Simulation summary

| compound | space group | theory | ΔHf [eV per atom] |
|---|---|---|---|
| Zn2In4SeS7 | Pm | rev-vdW-DF2 | -0.65 |